Calculated properties

LDA on r2SCAN+rVV10 geometries run on a proton bound to O at the 180° domain wall on (11-20) in R3c LiTaO3, the Y wall, charge +1, defect at (0.25, 0.625, 0.875) of the non-polar parent's rhombohedral cell, one defect per 81 Å² of wall (remark: not checked against measurements; a deeper place may be missing; uncorrected for its images' field, which can attract the wall) finished: binding energy to the wall (positive if they attract) = 0.112 eV
DD-PBE0 on HSE06 geometries run on InGaZnO4 (space group No. 10), selenium-for-oxygen substitution, Ga and Zn ordered in rows, charge +1, spin 1/2, on the O site with 2 Ga and 2 Zn at a mean 2.03 Å, about Cs symmetry, nucleus: In with 6 O at 2.12 to 2.27 Å, 3.44 Å from the atom with the most spin (remark: this charge is never the stable one) finished: quadrupole coupling eQVzz/h of ¹¹⁵In = 176 MHz, net spin on the atom (in its Voronoi cell) = -0.001 electrons
rev-vdW-DF2 run on NbSi2 (space group P6422), (10-12) surface, outer planes as cut: NbSi/Si/Si/Si at depths of 0.0/0.4/0.8/0.9 Å (remark: not checked against measurements; the surface reconstructs far from this termination) finished: surface energy (at mid-range chemical potentials) = 2.50 J/m², surface energy (Si-poor limit) = 2.55 J/m², surface energy (Si-rich limit) = 2.44 J/m²
transition-state theory on r2SCAN+rVV10 run on bare TiN(100) surface, reaction Ru(EtCp)2 → C14H17Ru* + H* (by C-H scission, on the surface's metal atoms; Ru(EtCp)2 = bis(ethylcyclopentadienyl)ruthenium) at a full inhibitor layer of hexanethiol (bound by HexSH → C6H13S* + ½ H2; 5.6 per nm²), less one molecule per cell,, lateral cell area 1.78 nm², under 10 Pa of gas (remark: not checked against measurements; from a constrained structure, not a true saddle; with estimated vibrations) finished: Arrhenius activation energy of the reaction from the adsorbed state (250 °C) = 3.17 eV, log10 of the prefactor of the reaction from the adsorbed state in s⁻¹ (250 °C) = 13.5, log10 of the rate constant of the reaction from the adsorbed state in s⁻¹ (250 °C) = -17.1, log10 of the reaction probability per collision (250 °C) = -29.5
RPBE on r2SCAN+rVV10 geometries run on single Ag atom on unsupported pristine monolayer hexagonal BN at 2% equibiaxial tensile strain (remark: the same calculation in r2SCAN+rVV10 missed its lab check) finished: binding energy (at its deepest site, against the free atom, positive if bound) = -0.21 eV, energy relative to the free atom (at the transition state for passing through) = 8.97 eV
optB88-vdW//r2SCAN+rVV10 run on methyl-terminated amorphous SiO2 with residual OH (2.8 Si-CH3 and 1.4 OH per nm²), a model of SiOCH, bis(acetylacetonato)dicarbonylruthenium adsorbed on a full inhibitor layer of (dimethylamino)trimethylsilane (bound by SiMe3(NMe2) + H* → SiC3H9* + C2H7N; 0.7 per nm²), A = 1.45 nm² per cell (remark: not checked against measurements; one patch of a glass that a learned potential made; the slab may have a lower form) finished: molecular adsorption energy (negative if bound) = -1.30 eV
DD-PBE0 on HSE06 geometries run on c-BN, nitrogen self-interstitial, q = +1, S = 1, ~D_2d (remark: such values missed their lab check; not corrected for spin contamination) finished: zero-field splitting D (spin-spin part only) = 7758 MHz, size of the zero-field splitting E (spin-spin part only) = 0.00 MHz
a collision-limit estimate on r2SCAN-D4//PBE0-D3(BJ) run on the gas-phase reaction CoCp(CO)(PH3) → CoCp(PH3) + CO (remark: not checked against measurements) finished: log10 of an upper bound on the high-pressure rate constant in s⁻¹ (200 °C) = -2.6, log10 of an upper bound on the high-pressure rate constant in s⁻¹ (300 °C) = 1.1, log10 of an upper bound on the high-pressure rate constant in s⁻¹ (400 °C) = 3.7